Simulation summary

According to DFT (r2SCAN), La3CSb (P63/mmc) has a formation energy of -0.79 eV/atom.
At the DFT (PBEsol) level, CrZrTaC3 (Imm2) shows a formation energy of -0.41 eV/atom.
According to DFT (PBEsol), HCoO2 (R-3m) has a formation energy of -1.14 eV/atom.
According to mBEEF, AlPtNi (Pnma) has a formation energy of -0.84 eV/atom.
According to LAK, HfGeO4 (Cmmm) (remark: doubtful: it includes the strain energy of another functional's geometry) has a formation energy of -2.84 eV/atom.
At the DFT (LDA) level, MoCu2Cl6 (R-3) (remark: doubtful: it includes the strain energy of another functional's geometry) shows a formation energy of -0.86 eV/atom.
According to DFT (r2SCAN), Mo2NbTa2S10 (Cm) (remark: doubtful: it includes the strain energy of another functional's geometry) has a formation energy of -1.13 eV/atom.
According to SevenNet-0 (machine-learned potential), GaSrNaF6 (P312) has a formation energy of -3.11 eV/atom.
At the DFT (PBEsol) level, SnCa2Te3 (P-3m1) shows a formation energy of -1.17 eV/atom.
According to PET-MAD-S 1.6 (machine-learned potential), Mo2GaC MAX phase (P63/mmc) has a formation energy of -0.15 eV/atom.
According to DFT (LDA), HgAg2Br4 (I-42m) (remark: doubtful: it includes the strain energy of another functional's geometry) has a formation energy of -0.52 eV/atom.
At the PET-MAD-S 1.6 (machine-learned potential) level, VNb2C2 (C2/m) shows a formation energy of -0.63 eV/atom.
At the DFT (PBEsol) level, SnCr6NbGe5 (P-6m2) shows a formation energy of -0.05 eV/atom.
According to MACE-MPA-0 (machine-learned potential), PtGeTe (Pca21) has a formation energy of -0.47 eV/atom.
At the mBEEF level, RbKCl2F12 (R-3) (remark: doubtful: it includes the strain energy of another functional's geometry) shows a formation energy of -1.27 eV/atom.
According to SevenNet-l3i5+D3(BJ) (machine-learned potential), Sr2B4SnPbS12 (P-1) has a formation energy of -0.79 eV/atom.
At the rev-vdW-DF2 level, RhRb3ClF5 (Cm) (remark: doubtful: it includes the strain energy of another functional's geometry) shows a formation energy of -2.24 eV/atom.
At the PET-OMAD-S (machine-learned potential) level, AlTa5Si2 (I4/mcm) shows a formation energy of -0.55 eV/atom.
At the hybrid DFT (HSE06) level, ordered Hg0.5Zn0.5S (Pmn21) shows a formation energy of -0.60 eV/atom.
At the DFT (PBEsol) level, ordered In0.5Al0.5P0.5Sb0.5 (P3m1) shows a formation energy of -0.12 eV/atom.
According to OFR2, CaKRbH4 (I4mm) (remark: doubtful: it includes the strain energy of another functional's geometry) has a formation energy of -0.39 eV/atom.
At the r2SCAN+rVV10 level, ordered In0.75Ga0.25Se (Cm) (remark: doubtful: it includes the strain energy of another functional's geometry) shows a formation energy of -0.64 eV/atom.
At the DFT (r2SCAN) level, ordered In0.5Ga0.5Bi (C2/m) (remark: doubtful: it includes the strain energy of another functional's geometry) shows a formation energy of 0.07 eV/atom.
At the SCAN+rVV10 level, Ca5BaAs6 (Amm2) (remark: doubtful: it includes the strain energy of another functional's geometry) shows a formation energy of -1.21 eV/atom.